We ran HSE06+rVV10 on r2SCAN+rVV10 geometries on Sc/1H-WSe2 free-standing monolayer with one Se2 double vacancy, both Se atoms of a column removed (one Sc atom) (remark: not checked against measurements) and found that its permeation barrier across the sheet, referenced to the landing site is 2.43 eV.

We ran HSE06+rVV10 on r2SCAN+rVV10 geometries on one W atom adsorbed on 4% biaxially tensile-strained free-standing pristine monolayer 1H-WSe2 (remark: not checked against measurements; the top is a crossing of two electronic states; a trap on the path costs more to leave; assumes that the spin changes freely) and found that its permeation barrier across the sheet, referenced to the landing site is 0.04 eV.

We ran r2SCAN+rVV10 on single Ni atom on freestanding 1H-WS2 monolayer with two adjacent S vacancies in the top S layer (remark: not checked against measurements) and found that its energy barrier for penetration through the sheet from above, measured from the landing site is 3.70 eV and its crossing barrier from the lower face to the upper face, with the landed adatom as initial state is 2.54 eV.

We ran rev-vdW-DF2 on r2SCAN+rVV10 geometries on one tin atom on free-standing monolayer 1H-WS2 with one tungsten vacancy (remark: not checked against measurements; a trap on the path costs more to leave; leaving the opening costs more) and found that its permeation barrier across the sheet, referenced to the landing site is 1.04 eV.